DFT results

Calculations on C14H9LaN2O10 (P-1) with HSE06 yield a calculated monolayer energy gap of 3.81 eV.

Calculations on orthorhombic LiI·H2O (Pmma, orthorhombic) with HSE06 yield a calculated monolayer energy gap of 4.17 eV.

With HSE06, we obtain for trigonal ZrWMoO8 (P3m1, trigonal) a calculated monolayer energy gap of 4.89 eV.

Calculations on rhombohedral NiI2 (R-3m, rhombohedral) with HSE06 yield a calculated monolayer energy gap of 2.39 eV.

With HSE06, we obtain for rhombohedral PdPt3Se8 (R-3m, rhombohedral) a calculated monolayer energy gap of 1.34 eV.

With r²SCAN+rVV10, we obtain for monoclinic HfNbTe4 (C2/m, monoclinic) a calculated monolayer energy gap of 0.00 eV.

Calculations on trigonal Mn2GeI6 (P-31m, trigonal) with r²SCAN+U+rVV10 yield a calculated monolayer energy gap of 3.13 eV, a calculated minimum spin-conserving direct band gap of the monolayer of 3.39 eV and a calculated single-layer band gap including spin-orbit interaction of 3.04 eV.

With HSE06, we obtain for triclinic ScPSe2S2 (P-1, triclinic) a calculated monolayer energy gap of 2.59 eV.

Calculations on triclinic InSe3 (P1, triclinic) with HSE06 yield a calculated monolayer energy gap of 1.86 eV.

With HSE06, we obtain for triclinic C24H20N2O10Pb2 (P-1, triclinic) a calculated monolayer energy gap of 4.74 eV.

With HSE06, we obtain for monoclinic La2OI3 (C2/m, monoclinic) a calculated monolayer energy gap of 1.29 eV.

With r²SCAN+rVV10, we obtain for monoclinic AsO2 (P2_1/m, monoclinic) a calculated monolayer energy gap of 4.27 eV and a calculated monolayer direct band gap of 4.30 eV.

With HSE06, we obtain for SrHPO3·H2O (P21/c) a calculated monolayer energy gap of 7.31 eV.

With HSE06, we obtain for monoclinic Yb(OH)2Cl (P2_1/m, monoclinic) a calculated monolayer energy gap of 4.04 eV.

With HSE06, we obtain for triclinic AgRe2O8 (P-1, triclinic) a calculated monolayer energy gap of 2.17 eV.

With HSE06, we obtain for orthorhombic CoMoTeO6 (P2_12_12, orthorhombic) a calculated monolayer energy gap of 3.58 eV.

With HSE06, we obtain for monoclinic ThSe3 (P2_1/m, monoclinic) a calculated monolayer energy gap of 2.33 eV.

With HSE06, we obtain for monoclinic CuTaS3 (P2_1/m, monoclinic) a calculated monolayer energy gap of 0.94 eV.

Calculations on trigonal In2ZrF6 (P-3m1, trigonal) with HSE06 yield a calculated monolayer energy gap of 4.76 eV.

With HSE06, we obtain for NiTeO4 (Imma) a calculated monolayer energy gap of 2.67 eV.

Calculations on rhombohedral Ca3Sb2Te2S4 (R-3m, rhombohedral) with HSE06 yield a calculated monolayer energy gap of 1.96 eV.

With HSE06, we obtain for monoclinic C8H5CoKO5 (C2/c, monoclinic) a calculated monolayer energy gap of 3.31 eV.

Calculations on rhombohedral AgCSO3F3 (R-3, rhombohedral) with HSE06 yield a calculated monolayer energy gap of 4.72 eV.

Calculations on monoclinic TlBiSnS3 (P2_1/m, monoclinic) with HSE06 yield a calculated monolayer energy gap of 1.77 eV.

With HSE06, we obtain for Ac2GeAt2 (R-3m) a calculated monolayer energy gap of 0.88 eV.

With HSE06, we obtain for triclinic Mg(AsF6)2 (P-1, triclinic) a calculated monolayer energy gap of 7.93 eV.

With r²SCAN+rVV10, we obtain for orthorhombic PbS (Pnma, orthorhombic) a calculated monolayer energy gap of 2.08 eV, a calculated monolayer direct band gap of 2.09 eV and a calculated single-layer band gap including spin-orbit interaction of 1.60 eV.

With HSE06, we obtain for PdO2 (P63mc) a calculated monolayer energy gap of 3.17 eV.

Calculations on orthorhombic PbVO3Cl (Pnma, orthorhombic) with r²SCAN+rVV10 yield a calculated monolayer energy gap of 2.57 eV, a calculated monolayer direct band gap of 2.83 eV and a calculated single-layer band gap including spin-orbit interaction of 2.53 eV.

Calculations on ScPaTe4 (C2/m) with HSE06 yield a calculated monolayer energy gap of 1.76 eV.

Calculations on trigonal Mn2IBr3 (P-3m1, trigonal) with HSE06 yield a calculated monolayer energy gap of 3.63 eV.

Calculations on trigonal NiPtCl6 (P-31c, trigonal) with HSE06 yield a calculated monolayer energy gap of 3.46 eV.